Calculated properties

## Y$_4$Pd$_3$Cu (Pmm2), Sc incorporated on the Y sublattice (next to 7 Pd), 1 in 16
BEEF-vdW results
remark: doubtful: it includes the strain energy of another functional's geometry
substitution energy: 0.3 eV

## Pd$_3$Ge (I4/mcm), Li incorporated on the Pd sublattice (13-fold site), 1 in 24
PET-OMat-S (machine-learned potential) results
substitution energy: -0.4 eV

## Cu2HgSnSeTe3 (Cm), Br substituting for Se, 1 in 4
GAM results
remark: doubtful: it includes the strain energy of another functional's geometry
substitution energy: -0.2 eV

## PbFCl-type calcium hydride chloride, Br incorporated on the Cl sublattice, 1 in 16
HSE06 results
substitution energy: 0.5 eV

## Sn$_2$InSbSe$_5$ (P2$_1$), Al incorporated on the Sn sublattice (2-fold site), 1 in 8
rVV10 results
remark: doubtful
substitution energy: 0.2 eV

## ZrS3 (P21/m), Te substituting for Zr, 1 in 8
r2SCAN+D3(BJ)-ATM results
substitution energy: 6.6 eV

## alpha-tungsten trioxide (P4/ncc), Li incorporated on the W sublattice, 1 in 8
r2SCAN+rVV10 results
substitution energy: 9.0 eV

## SnGe$_5$Si$_2$ (P3m1), As incorporated on the Si sublattice (site 4 of 4), 1 in 12
PBEsol results
substitution energy: 0.4 eV